First-principles data

rev-vdW-DF2 predicts that SnSi2O6 [#5] (ε = +2% along [001], all other strain components zero) has a directional harmonic mean hole mass ⟨1/mh*⟩⁻¹ of 2.966 m0, an energy relative to the unstrained structure of 1.524 meV/atom and a uniaxial stress (+ tensile, − compressive) of 1.833 GPa.
r²SCAN gives Y2La4O9 [#12] (P = 15 GPa) (remark: doubtful) a directional harmonic mean hole mass ⟨1/mh*⟩⁻¹ of 1.512 m0.
PBE+D3(BJ) gives Al4Te2SeS [#156] (uniaxial strain ε = -1% along [1-100]) a directional harmonic mean hole mass ⟨1/mh*⟩⁻¹ of 0.319 m0, an energy relative to the unstrained structure of 0.661 meV/atom and a uniaxial stress (+ tensile, − compressive) of -0.771 GPa.
PBE predicts that ZrSi5N8 [#6] has a directional harmonic mean hole mass ⟨1/mh*⟩⁻¹ of 1.173 m0.
GLLB-SC gives ordered Cd0.5Hg0.5Br2 [#12] a directional harmonic mean hole mass ⟨1/mh*⟩⁻¹ of 1.081 m0.
rev-vdW-DF2 predicts that α-SnSe (+2.4% biaxial strain in (100), no Poisson relaxation) has a directional harmonic mean hole mass ⟨1/mh*⟩⁻¹ of 0.323 m0, an energy relative to the unstrained structure of 7.795 meV/atom and an average of the two in-plane principal stresses (tension taken as positive) of 1.814 GPa. Measurements on unstrained SnSe (orthorhombic, distorted NaCl, Pnma) find a hole mass of 0.15 m_e.
PBEsol gives MgCl2 [#136] (under biaxial strain of -2% in the (001) plane) a directional harmonic mean hole mass ⟨1/mh*⟩⁻¹ of 1.452 m0.
PBE+D3(BJ) predicts that PtHfS2Se2 [#10] has a directional harmonic mean hole mass ⟨1/mh*⟩⁻¹ of 0.496 m0.